{"compound": "β-Si3N4(0001) surface with 6.0 NH2/nm² and 6.0 NH/nm²", "system": "reaction Si-N-H* + Si2Cl6 → Si-N-Si(SiCl3)Cl2* + HCl (next cycle's ligand exchange; following N-H* + SiCl4 → N-SiCl3* + HCl and then N-SiCl3* + NH3 → N-SiCl2(NH2)* + HCl and then N-SiCl2(NH2)* + NH3 → N-SiCl(NH2)2* + HCl and then N-SiCl(NH2)2* + NH3 → N-Si(NH2)3* + HCl; the grafted Si is bonded to one NH of the surface; SiCl3 = trichlorosilyl), 1.50 nm² surface cell", "method": "r²SCAN+rVV10", "remark": "charges from the smooth valence density", "net charge on the reacting N atom from Bader analysis of the transition state [e]": -1.92, "net charge on the reacting H atom from Bader analysis of the transition state [e]": 0.43, "net charge on the reacting Si atom from Bader analysis of the transition state [e]": 2.29, "net charge on the reacting Cl atom from Bader analysis of the transition state [e]": -0.59}